outdiffusion of fluorine at the ZrSi2(021) surface with Si termination, axes c < a < b, the most weakly bound atom of an adsorbed layer of 9.8 F atoms/nm² (6 per cell), with the others left on the surface, from its most stable site 2.58 to 5.16 Å deep to that up to 2.58 Å deep
functional: RPBE + harmonic transition-state theory on rescaled rev-vdW-DF2 geometries and vibrations
remark: not checked against measurements; a lower minimum on the inner side makes the barrier from there higher; the saddle leads to a state with another adatom moved
base-10 logarithm of the rate constant in s⁻¹ at 200 °C: 6.5
base-10 logarithm of the rate constant in s⁻¹ at 300 °C: 7.6
base-10 logarithm of the rate constant in s⁻¹ at 400 °C: 8.4

Ge adsorbed on free-standing single-layer 2H-MoSe2
functional: r²SCAN+rVV10
remark: the carrier is lower when delocalised; such values missed their lab check
(0/-1) acceptor level above the valence band: 2.01 eV
(0/-1) acceptor level below the conduction band: -0.44 eV
vacuum-aligned ε(0/-1): -3.57 eV

clean GaSb(110), etch step (*Sb)2(*SbF)GaF → the surface without it + GaF(g) (GaF leaving; once the site has reacted with 1 F2), 1.58 nm² cell
functional: r²SCAN+rVV10
remark: not checked against measurements; it's only for a move to another site; the saddle may be that of another motion
reaction barrier: 1.75 eV
reverse barrier from the adsorbed products: 0.86 eV
overall energy barrier, desorption included (largest energy rise from any state to any later state): 1.88 eV

gaseous SiEt(OMe), name: ethyl(methoxo)silicon
functional: binary-encounter-Bethe (BEB) theory on Hartree-Fock orbitals with an ωB97M-V threshold
remark: this method missed its lab check
maximum total electron ionization cross section σ_max: 13.3 Å²

InGaZnO4 [P2/m], Li on Zn's site next to Sn on Ga's site, Ga and Zn ordered in rows, charge +1, spin 1/2, about C1 symmetry
functional: HSE06
net unpaired spin on all gallium atoms combined: -0.02 electrons
net unpaired spin on all indium atoms combined: 0.00 electrons
net unpaired spin on all lithium atoms combined: 0.00 electrons
net unpaired spin on all oxygen atoms combined: 1.02 electrons
net unpaired spin on all tin atoms combined: 0.00 electrons
net unpaired spin on all zinc atoms combined: 0.01 electrons

amorphous solid Ti48Al12N40, melt-quenched
functional: PBEsol
remark: a learned potential made the glass
d_min(Al–Al): 2.51 angstrom
smallest distance between aluminum and nitrogen atoms: 1.83 angstrom
smallest distance between aluminum and titanium atoms: 2.49 angstrom
d_min(N–N): 2.40 angstrom
smallest distance between nitrogen and titanium atoms: 1.89 angstrom
d_min(Ti–Ti): 2.52 angstrom

Ge(100)-(2×1), with one H on each dimer atom, etch step (*Ge)2(*GeH)GeCl + HCl(g) → (*Ge)2GeCl2 + *GeH2 (HCl breaking the Ge-Ge dimer bond), 1.28 nm² cell
functional: transition-state theory on HSE06-D3(BJ)//r²SCAN+rVV10 with a ωB97M-V cluster correction
remark: r2SCAN+rVV10 missed its lab check on barriers
log10 of the reaction rate per free site in s⁻¹ from the gas phase at 1 Torr and 25 °C: -22.0
log10 of the reaction rate per free site in s⁻¹ from the gas phase at 1 Torr and 250 °C: -11.2
log10 of the reaction rate per free site in s⁻¹ from the gas phase at 1 Torr and 600 °C: -5.3
log10 of the elementary-step rate constant in s⁻¹ from the adsorbed state at T = 25 °C: -16.1
log10 of the elementary-step rate constant in s⁻¹ from the adsorbed state at T = 250 °C: -3.9

diamond cubic Si [Fd-3m], Bi on Si's site next to S on Si's site, charge 0, spin 1/2, about Cs symmetry, nucleus: Si with 4 Si at 2.36 to 2.37 Å, 5.85 Å from the atom with the most spin, mean of 2 alike
functional: PBEsol on HSE06 geometries
remark: probably depends on the cell's size; the isotropic part lacks core polarization
isotropic HFCC of ²⁹Si: -20.8 MHz
axial component b of the ²⁹Si hyperfine tensor (A∥ = a + 2b): -0.40 MHz

the aqueous cleavage of the Ge-H bond of Ge(GeH3)(SiH3)2-H (a cluster model of SiGe) by water, 3 further explicit waters, in pure water, direct path with no adduct
functional: r²SCAN-D4/SMD//B3LYP-D4
remark: this method missed its lab check; ωB97M-V's barriers for Ge and SiGe are far above those from measured etch rates
ΔG‡ at 25 °C (maximum rise in G from the reactants or any prior minimum): 177.2 kJ/mol
log10 of the Eyring rate constant per bond (s⁻¹) in pure water at 25 °C: -18.3

amorphous In-Zn mixed oxide with a molar In-to-Zn ratio of 2:1, In atom (neighbours O at 2.09, 2.12, 2.19, 2.21, 2.26 and 2.52 Å; nearest metal Zn at 3.13 Å; 6.17 Å from the defect) at an O vacancy holding one H (charge 0; as H on metal; the missing O was bonded to 2 In and 2 Zn; nearest metals Zn at 1.8 Å, Zn at 2.1 Å, In at 2.5 Å, In at 2.8 Å and In at 3.1 Å)
functional: HSE06 on r²SCAN geometries
remark: not checked against measurements; a learned potential made the glass; it may ionize in a larger cell; this method's Ga and In couplings were 30 to 70% too small in two measured radicals; the isotropic part lacks core polarization; this form is never the stable one in HSE06
Fermi contact term for ¹¹⁵In: 65.2 MHz
smallest-magnitude principal value of the ¹¹⁵In hyperfine tensor: 63.8 MHz
principal value of A(¹¹⁵In) with the second-largest magnitude: 64.0 MHz
¹¹⁵In hyperfine interaction along the principal axis of strongest coupling: 67.8 MHz

polar orthorhombic (Pca21) HfO2 with Y on 12.5% of the cation sites and Mo on 6.25% of the cation sites, stress-free, one quasi-random Hf26Y4Mo2O64 cell
functional: HSE06
remark: not checked against measurements
one third of the trace of the optical dielectric tensor: 4.47

zinc-blende GaAs [F-43m], B on Ga's site next to a vacancy of As, charge 0, spin 1/2, about Cs symmetry, nucleus: B with 3 As at 2.06 to 2.07 Å, part of the defect and with the most spin
functional: PBEsol on HSE06 geometries
remark: this charge is never the stable one
¹¹B isotropic HFCC: 81.6 MHz
A_dip(¹¹B) (A∥ = A_iso + 2A_dip): 24.3 MHz
CQ(¹¹B): 0.62 MHz
Voronoi atomic spin population ρ: 0.478 electrons